[LAK on r2SCAN geometries] anatase TiO₂ (I41/amd) doped with Ta on 6.25% of the Ti sites (1.8×10²¹ cm⁻³), neutral dopants in a periodic supercell, undoped r2SCAN lattice parameters, without SOC (remark: not checked against measurements): Fermi energy above the conduction band edge for jellium doping of the pure host to the same electron density = 0.438 eV
[HSE06 on r2SCAN geometries] rhombohedral InGaZnO₄ (R3m) with Te substituting for 11.1% of the In (1.4×10²¹ dopants per cm³), Ga/Zn layer-ordered crystal, periodic neutral dopants on C_s sites, pristine r2SCAN cell, no SOC (remark: not checked against measurements; another form is close in energy, and other methods may prefer it): Fermi energy above the conduction band edge for jellium doping of the pure host to the same electron density = 1.374 eV
[TASK on r2SCAN geometries] Zn₂SnO₄ (P₄₁₂₂) with 6.25% of the Zn sites occupied by W (1.5×10²¹ cm⁻³), neutral dopants periodically arranged on sites of symmetry 2 with 6-fold oxygen coordination, undoped lattice constants from r2SCAN, SOC omitted (remark: not checked against measurements): E_F relative to the CB edge (undoped host, rigid bands, equal number of added electrons) = 1.286 eV, g(E_F) of the undoped host in the rigid-band model at equal electron concentration = 2.3e+21 per eV per cm³
[LAK on r2SCAN geometries] rutile GeO₂ (P42/mnm) doped with Cl on 3.12% of the O sites (2.2×10²¹ cm⁻³), neutral dopants in a periodic supercell, undoped r2SCAN lattice parameters, without SOC (remark: not checked against measurements): E_F − E_C = 1.454 eV